First-principles data

| formula | symmetry | case | method | remark | calculated energy band gap [eV] |
|---|---|---|---|---|---|
| rhombohedral zirconium nitride Zr₃N₂ | R3m | - | M11-L | - | 0.00 |
| rhombohedral gold copper fluoride AuCuF₆ | R3̄ | - | HISS | - | 1.10 |
| tetragonal intermetallic ScAuAg | I4mm | -1% uniaxial strain along [110] | HSE06 | - | 0.00 |
| rhombohedral cadmium indium aluminum oxide Cd₂In₃AlO₈ | R3̄m | - | evGW0@PBEsol | - | 2.55 |
| monoclinic intermetallic In₄Sn | C2/m | +1.5% biaxial strain in the (001) plane, other dimensions held | HSE06 | - | 0.00 |
| orthorhombic RbAu₂AsSe₄ | I222 | at 1.5 GPa | DD-RSH-CAM | - | 1.54 |
| trigonal copper thorium antimonide Cu₂ThSb₂ | P3̄m1 | on the lattice of Na2ThSb2 | r2SCAN+D3(BJ)-ATM+SOC | - | 0.36 |
| tetragonal rubidium platinum hydride Rb₂PtH₄ | I4/mmm | on the lattice of K2PtH4 | MS2 | - | 2.79 |
| monoclinic Mg₂Hg₄Se₅S | Cm | +1.5% biaxial strain in the (100) plane | LDA | doubtful: the gap is so narrow that the bands may be crossed or inverted | 0.02 |
| SrV2O6 | C2/m | on the lattice of BaV2O6 | HSE06 | - | 4.50 |
| cubic strontium aluminum fluoride SrAlF₆ | Fm3̄m | +3.6% biaxial strain in the (001) plane | PBEsol | - | 0.00 |
| triclinic PbB₂ZrS₅O | P1 | - | HSE06 | - | 2.38 |